compound  symmetry  system  functional  remark  result
MnCl2(10-14)  -  reaction Mn(NH3)2* + 2 Cl* → Mn vacancy + MnCl2(NH3)2(g) at a top Mn atom (originally bonded to 5 Cl), 1.58 nm² cell  HSE06-D3(BJ)//r²SCAN+rVV10  not checked against measurements  desorption energy of the etch product 2.78 eV
isolated Ni atom on defective free-standing ML 1T-PtSe2 (one V_Se, upper Se sublayer)  -  -  rev-vdW-DF2 on r²SCAN+rVV10 geometries  the same calculation in r2SCAN+rVV10 missed its lab check  binding energy (at its deepest site, against the free atom, positive if bound) 4.67 eV; energy relative to the free atom (at the transition state for passing through) -3.40 eV
ion-pair production in the gas phase (e + RuOBr2 → RuOBr⁺ + Br⁻ + e)  -  -  r²SCAN-D4//ωB97X-D3(BJ)  not checked against measurements; a ground state's spin is unsure  thermochemical threshold energy at 0 K 9.04 eV
bare Pt(111)  -  (1-ethyl-1,4-cyclohexadiene)(ethylbenzene)ruthenium adsorbed, 1.07 nm² cell  RPBE//r²SCAN+rVV10  not checked against measurements; crowded by its periodic images; its electronic state is in doubt; the adsorbed molecule has a nearly broken bond  molecular adsorption energy (negative if bound) 0.54 eV
an extra C atom in amorphous Ru50Ta50  -  in one cell, at the most stable site, with nearby atoms Ru 2.11, Ta 2.13, Ru 2.15, Ta 2.15, Ta 2.19, Ta 2.26 Å away  r2SCAN  a learned potential made the glass  Bader charge of C -1.54 e; rough partial volume of C 3.9 Å³; largest displacement of a host atom (one of Ru) 0.18 Å
TiO2:Sc,Sb (rutile, 2 Sc_Ti + 2 Sb_Ti in 8 f.u.)  -  lowest arrangement found, stress-free, space group C2/m, the ideal rutile cell's axes a ≤ b, single domain at 0 K and fixed strain  PBEsol  the same calculation in r2SCAN+rVV10 missed its lab check; undoped rutile TiO2 comes out much too soft  permittivity between fields of ±1 MV/cm (along b) 47.1; polarization induced by 1 MV/cm (along b) 4.08 μC/cm²; energy density stored at 1 MV/cm (along b) 2.01 J/cm³
baddeleyite-type hafnia  -  Ir_Hf defect, lowest-energy configuration for each charge state  HSE06  the supercell may bias an open shell's anisotropy; not checked against measurements  slope of the formation energy with tensile biaxial strain in the (001) plane (charge 0) 93 meV/%; slope of the formation energy with tensile strain under uniaxial stress along [100] (charge 0) 0 meV/%
amorphous SiOCN with 11 at.% H (Si40O40N18C10H14 model)  -  one Kr atom, at the bottleneck window of one cell, a ring made up of 11 Si, 2 C, 2 N and 7 O, centered 2.29 Å from the nearest atom of the guest-free glass, shortest contact r(Kr···H) = 2.47 Å  r²SCAN+rVV10  the glass is a bond-switching model  length of the hop over the barrier 8.0 Å; largest net move of an atom of the glass in the hop over the barrier 0.1 Å; barrier of that single hop from its shallower side (at coarser settings) 0.84 eV; barrier of that single hop from its deeper side (at coarser settings) 0.85 eV
TiN(111) covered by 2/3 ML O + 1/3 ML OH, both on the N sites that continue the bulk lattice  -  Xe atom (no bond to the surface) of reacted XeF2 (split into Xe (with no bond to the surface) and 2 × F (on Ti)), θ = 1.08 nm⁻²  r²SCAN on r²SCAN+rVV10 geometries  an idealized termination; other products may be lower; the hole is probably overscreened in this small cell  Bader charge of Xe (with the core hole, counting its charge) 0.89 e; adsorbate's gain of Bader electrons with the core hole (which overstates the charge transfer) 0.25
clean W(110) surface  -  reaction [C4H7O]* + Ru(tmm)(CO)3 → [C4H7O]Ru(tmm)(CO)2* + CO (Ru(tmm)(CO)3 = tricarbonyl(trimethylenemethane)ruthenium) at a full inhibitor layer of butanal (bound by butanal → C4H7O* + ½ H2; 4.0 per nm²), 1.48 nm² surface unit cell, gas-phase pressure of 10 Pa  transition-state theory on optB88-vdW//r²SCAN+rVV10  not checked against measurements; from a constrained structure, not a true saddle; the final products' energy is unknown; with estimated vibrations  log10 of the net rate per site in s⁻¹, ignoring competing reactions (150 °C) -32.5; log10 of the net rate per site in s⁻¹, ignoring competing reactions (250 °C) -27.0; log10 of the net rate per site in s⁻¹, ignoring competing reactions (350 °C) -23.1
H_i defect in amorphous In-Ga-Zn oxide, cation ratio In:Ga:Zn = 1:2:1  -  avg. over sites  r2SCAN  a learned potential made the glass; not checked against measurements; in r2SCAN it would probably ionise first at some sites  lowest single-hop barrier (charge -1, H moves among the metals) 0.85 eV
thermal ALD of RhSi on Si-terminated MnP-type RhSi(011) (axes b < a < c) from Rh(acac)(CO)2, then SiCl4, then H2  -  doses: 10 Pa for 2 s then 100 Pa for 10 s then 100 Pa for 10 s, with 5 s purges, acac: acetylacetonate  a mean-field microkinetic model on RPBE//rev-vdW-DF2 (worse than guessing on published processes)  this model missed its lab check; growth from the precursor alone may be false; the precursor already loosens a ligand as it lands; the model has no sink for the precursor's carbon, so any that stays limits growth; self-limited growth, off the film's composition  net Rh growth per cycle (300 °C) 1.9 atoms/nm²; net Si growth per cycle (300 °C) 0.00 atoms/nm²; net Rh growth per cycle (400 °C) 5.9 atoms/nm²; net Si growth per cycle (400 °C) 0.00 atoms/nm²
Mo in place of one Si atom 4.4 Å below the Si-terminated tetragonal MoSi2(112) surface  -  -  rev-vdW-DF2  this method missed its lab check on pure metals  substitution energy (Mo taken from solid Mo, Si returned to solid Si) 2.23 eV
gas-phase reaction [Ge(OH)2]2 → 2 Ge(OH)2  -  -  r²SCAN-D4//PBE0-D3(BJ)  not checked against measurements  dissociation enthalpy at 298 K 94.4 kJ/mol
isolated neutral Rb–Mo diatomic system  -  lowest of the calculated electronic states  scalar-relativistic r²SCAN  -  highest occupied orbital energy (0.3 Å apart) -4.47 eV; highest occupied orbital energy (0.4 Å apart) -2.44 eV; highest occupied orbital energy (0.45 Å apart) -5.12 eV; highest occupied orbital energy (0.5 Å apart) -5.46 eV; highest occupied orbital energy (0.6 Å apart) -4.86 eV; highest occupied orbital energy (0.7 Å apart) -4.94 eV
the aqueous equilibrium [CoCl3(H2O)3] + Cl⁻ ⇌ [CoCl4(H2O)2]⁻ + H2O  -  -  LC-ωPBE-D3(BJ)/SMD//B3LYP-D4 with no outer waters  the same calculation in ωB97M-V/SMD missed its lab check; the method's mean absolute error on like measurements is 8.8 log units; a closed shell was kept, though an open one is lower; a structure keeps a stray imaginary mode  log10 of the binding constant at 25 °C 4.5
reaction NH* + O* → OH* + N* on Si-terminated ZrSi2(021) (axes c < a < b)  -  -  harmonic transition-state theory on r²SCAN+rVV10//rev-vdW-DF2  the same calculation in rev-vdW-DF2 missed its lab check on barriers  log10 of the forward rate constant in s⁻¹ (200 °C, per site at unit coverages) 1.5; log10 of the forward rate constant in s⁻¹ (300 °C, per site at unit coverages) 3.5; log10 of the forward rate constant in s⁻¹ (400 °C, per site at unit coverages) 4.9; log10 of the backward rate constant in s⁻¹ (300 °C, per site at unit coverages) 8.2
hydroxylated monoclinic ZrO2(-111), with 4.5 bridging OH per nm²  -  reaction O-Zr(C5H5)(NMe2)2* → O-Zr(C5H5)(NMeCH2)* + HNMe2 (hydrogen transfer between ligands; following O-H* + ZrCp(NMe2)3 → O-Zr(C5H5)(NMe2)2* + HNMe2; the grafted Zr is bonded to two O of the surface), 1.33 nm² cell  rev-vdW-DF2//r²SCAN+rVV10  not checked against measurements  reaction energy (to the separated products) 2.23 eV; reaction energy (to the separated products, at the best site found) 1.69 eV; reaction energy (to the adsorbed products, before desorption) 1.67 eV; desorption energy of the gaseous product 0.56 eV
Yb-doped rocksalt AlN with 8.33% of the cation sites substituted  -  no applied stress, one SQS realization with cell contents Al44Yb4N48  r²SCAN+rVV10  this method missed its lab check  energy relative to the wurtzite phase 314.7 meV per formula unit
beta-silicon nitride  -  N_Si defect, lowest-energy configuration for each charge state  DD-r²SCAN  not checked against measurements  relaxation volume (charge -1, Fermi level at the valence band top) 1.8 Å³; relaxation volume (charge -1, Fermi level at the conduction band bottom) -0.5 Å³; slope of the formation energy with tensile biaxial strain in the (001) plane (charge -1, Fermi level at the valence band top) -38 meV/%; slope of the formation energy with tensile strain under uniaxial stress along [100] (charge -1, Fermi level at the valence band top, minimum over orientations) -80 meV/%; slope of the formation energy with tensile strain under uniaxial stress along [100] (charge -1, Fermi level at the valence band top, maximum over orientations) 51 meV/%
YAG (yttrium aluminum garnet)  -  Mo_Y defect, best-case growth conditions for incorporation, μ_Mo = -0.06 eV and μ_Y = -5.37 eV with the elemental standard states as zero  r²SCAN with HSE06 band edges  an unsure finite-size correction; not checked against measurements  formation energy with Fermi level at valence band top (charge +3) -5.18 eV
iridium  Fm-3m  Ta_Ir at the 60° 1/2⟨110⟩ dislocation, b = 1/2⟨110⟩, line direction ⟨110⟩, slip plane (111), defect spacing of 8.1 Å along the line  PBEsol  -  distance from Ta to its nearest atom (in the bulk) 2.68 Å; Löwdin charge of Ta (in the bulk) 0.09 e
tantalum mononitride  P-6m2  WC structure, sheared on the (0001) plane in the [2-1-10] direction, all other stresses zero  r2SCAN  this method missed its lab check; in r2SCAN an instability sets in before the peak  ideal shear strength (first peak of the true stress) 40.4 GPa; ratio of the ideal strength to the shear modulus 0.161
gaseous CuF  -  name: copper monofluoride  r²SCAN-D4//ωB97X-D3(BJ)  not checked against measurements  vertical electron affinity 1.52 eV; adiabatic electron affinity 1.52 eV; anion vertical detachment energy 1.67 eV
bare Mo(110)  -  Mo(CO)6 adsorbed on a full inhibitor layer of pyridine (bound by pyridine → C5H4N* + ½ H2; 4.6 per nm²), 1.54 nm² cell  r²SCAN+rVV10  -  shortest distance from the molecule's O to an inhibitor's H 2.30 Å; height of the precursor's Mo above the undisturbed layer's top heavy atom 3.1 Å; net Bader charge of the adsorbed molecule -0.11 e
fcc Al(111) with 0.75 ML of Al adatoms on random lattice sites  -  sample-averaged (N = 2), 111 Å² surface area per cell  LAK + Boltzmann transport  the same calculation in r2SCAN missed its lab check  diffuseness 1 - p of electron scattering (share of drift momentum lost, 0 if specular) 0.898; added resistivity times thickness per surface of a thick film 8.68 μΩ cm nm
scandium-doped tetragonal HfO2 (space group P42/nmc) with Sc on 6.25% of its cation sites and compensating vacancies on 1.56% of its O sites  -  coherent with the (001) plane of the polar phase at 0% biaxial strain, in its own most stable orientation, one SQS supercell (Hf30Sc2O63)  r²SCAN+rVV10  not checked against measurements; the tetragonal cell is distorted, and is tetragonal only on average  mean optical permittivity 4.68
melt-quenched amorphous InGaZnO4 (quench rate 270 K/ps)  -  O atom (neighbours Ga at 1.84 Å (which has 4 O), Zn at 1.99 Å (4 O), Zn at 2.04 Å (4 O); 1.84 Å from the defect) at an O vacancy holding one H (charge +1; as H on metal; the missing O was bonded to 1 In and 2 Zn; nearest metals Zn at 1.8 Å, In at 2.2 Å, Zn at 2.3 Å, In at 2.8 Å and Ga at 3.1 Å)  r²SCAN ΔSCF  not checked against measurements; a learned potential made the glass; includes a lasting rearrangement of the glass; without the cell's charged background, about 0.2 eV higher per unit of positive charge  core-level O 1s binding-energy shift (relative to its element's mean in the defect-free film) 0.03 eV
the gas-phase reaction SnCl3(O2CH) → SnCl3 + O2CH  -  -  a collision-limit estimate on PBE0-D3(BJ)  not checked against measurements  log10 of an upper bound on the high-pressure rate constant in s⁻¹ (200 °C) -16.4; log10 of an upper bound on the high-pressure rate constant in s⁻¹ (300 °C) -10.1; log10 of an upper bound on the high-pressure rate constant in s⁻¹ (400 °C) -5.8
gaseous MoMe3  -  name: trimethylmolybdenum  B2GP-PLYP-D3(BJ)//ωB97X-D3(BJ)  not checked against measurements; a ground state's spin is unsure  adiabatic electron affinity 0.27 eV; anion vertical detachment energy 1.21 eV
aqueous conversion of [CdF(OH)(H2O)3] (trigonal bipyramidal, singlet) to [CdF(OH)(H2O)4] (trigonal prismatic, singlet)  -  H₂O(l) used to balance the equation  ωB97M-V/SMD//B3LYP-D4 with 12 explicit outer waters and a learned potential's vibrations  not checked against measurements; unsure by about 10 kJ/mol  standard Gibbs energy change at 25 °C 14.0 kJ/mol
one H-for-Si substitution 4.4 Å deep in tetragonal WSi2(112) with Si termination  -  H sits at the side of the vacancy, whose formation is included  rev-vdW-DF2  -  height of H above the clean surface's top atoms -4.05 Å; displacement of H from the lattice site 0.86 Å; distance from H to the nearest W 1.78 Å; Bader charge of H -0.27 e; largest displacement of a host atom 0.35 Å